Computed values

a-InGaZnO₄, Ga atom (neighbours O at 1.79, 1.83, 1.88 and 1.89 Å; nearest metal Ga at 3.08 Å; 4.19 Å from the defect) at interstitial H (charge 0; as H on metal; nearest metals Zn at 1.7 Å, Zn at 2.7 Å, Zn at 2.8 Å, Ga at 2.9 Å and Zn at 3.0 Å)
functional: LAK on r²SCAN geometries
remark: a learned potential made the glass; this form is never the stable one in HSE06
s contribution to the local spin moment in the PAW sphere: 0.001 electrons
p-projected spin density integrated over the atomic PAW sphere: 0.004 electrons
d spin density integrated over the atom's PAW sphere: 0.002 electrons